DFT results

hybrid DFT (HSE06) run on HgO2Rb2 (110) surface (space group I4/mmm), thickness t = 5.8 Å finished: ionization energy = 4.5 eV
r2SCAN+D3(BJ) run on Mo3S6Se2V (space group P3m1), neutral S vacancy (Vac_S) (site 3 of 6), 36 atoms per supercell finished: density of states within about 0.4 eV of the Fermi energy = 0.171 states/eV per atom, degree of spin polarisation around EF = -30.86 %, net spin magnetisation per cell = 2.784 μB, maximum spin magnetic moment on a single atom = 0.942 μB
DFT (r2SCAN) run on Pb2S3Se3Sn4 (10-10) surface (space group P-3m1), thickness t = 3.6 Å finished: ionization energy = 4.8 eV
hybrid DFT (HSE06) run on LuCoH3 (space group Cmcm), neutral Co vacancy, 30-atom cell finished: density of states within about 0.4 eV of the Fermi energy = 0.072 states/eV per atom, degree of spin polarisation around EF = 46.16 %, net spin magnetisation per cell = 7 μB, maximum spin magnetic moment on a single atom = 1.466 μB
hybrid DFT (HSE06) run on Al2MgZn2 (100) surface (space group I4/mmm), thickness t = 11.6 Å finished: work function φ = 4.3 eV
HISS+SOC run on GeKNO (100) surface (space group Pca21), thickness t = 5.7 Å finished: ionization energy = 5.3 eV
DFT-PBEsol run on Au3La2RhZn4 (space group P-4m2), neutral Rh antisite on the Au site (Rh_Au) (5-fold site), pure-element reservoirs, 30-atom supercell finished: E_form = 0.1 eV
hybrid DFT (HSE06) run on CoFe4 (010) surface (space group Fmmm), thickness t = 7.9 Å (remark: doubtful: it includes the strain energy of another functional's geometry) finished: E_surf = 2.3 J/m²
DFT (LDA) run on CeCoGeH (space group P4/nmm) (remark: doubtful: it includes the strain energy of another functional's geometry) finished: ΔHf = -0.7 eV per atom
DFT-PBEsol run on MgPd4Sc2Sn (11-20) surface (space group R-3m), thickness t = 11.4 Å finished: work function φ = 4.0 eV
hybrid DFT (HSE06) run on Br4Cl2RuTl2 (001) surface (space group C2/m), thickness t = 5.8 Å (remark: doubtful: this k-mesh is coarse for a metal) finished: ionization energy = 6.9 eV
MACE-MPA-0 (machine-learned potential) run on CuSScSe (space group Cm) finished: average volume per atom = 20 Å³/atom